Task: estimate the hybrid DFT (HSE06) result for CdIr7 (Fm-3m).
Answer: volume per atom 14.5 Å³/atom